First-principles data

an extra F atom in amorphous Ta36Si14N50, mean over cells
functional: r2SCAN
remark: not checked against measurements; a cell of the glass isn't fully settled; a learned potential made the glass
zero-point correction to the solution energy at the most stable site (from F2 gas): 0.04 eV
zero-point correction to the activation energy of permeation (from F2 gas): 0.02 eV
zero-point correction to the activation energy of diffusion: -0.02 eV